First-principles data

Formula, Symmetry, Theory, Remark, Energy of mixing from Ca4Bi4O8IBr3 and Ca4Bi4O8ICl3 in the Cm structure [meV/atom]
Ca4Bi4O8IBr2Cl, "P1, no. 1", r²SCAN, doubtful: the cell and its end members may not have kept one structure, 1.347